Simulation summary

clean NiSi(010) (Pnma setting, b the shortest axis), Cl atom (bonded to Al) of intact adsorbed AlCl3, θ = 0.89 nm⁻²; r2SCAN ΔSCF on r2SCAN+rVV10 geometries (remark: not checked against measurements; the thin slab distorts; the surface is metastable, as it has a lower form); Cl 2p3/2 initial-state shift vs. Al-bound Cl in AlCl3(g), adsorbate-free surface work function added: -0.98 eV
clean α-Al2O3(0001) slab, Cl atom (bonded to O of the surface) of reacted Cl2 (split into Cl (on O) and Cl (on Al)), θ = 0.73 nm⁻²; r2SCAN ΔSCF on r2SCAN+rVV10 geometries (remark: not checked against measurements; other products may be lower); Cl 2p3/2 initial-state shift vs Cl bound to Cl in gaseous Cl2: -0.45 eV
bare Mo(110), Cl atom (bonded to Mo) of intact adsorbed MoCl5, coverage 0.89 per nm²; r2SCAN ΔSCF on r2SCAN+rVV10 geometries (remark: not checked against measurements; may be in another magnetic state; at best metastable, as a reacted form is lower); Cl 2p3/2 initial-state shift vs. H-bound Cl in HCl(g), adsorbate-free surface work function added: -1.94 eV
bare Ru(0001), Cl atom (in ClTi; bonded to Ti) of the adsorbed product of the step TiCl2* → TiCl* + Cl* (earlier: TiCl4 dissociates at its bond to Cl, then the fragment gives Cl to the face), coverage 0.99 per nm²; r2SCAN ΔSCF on r2SCAN+rVV10 geometries (remark: not checked against measurements; the product may have lower forms); Cl 2p3/2 initial-state shift vs. Ti-bound Cl in TiCl4(g), adsorbate-free surface work function added: -1.26 eV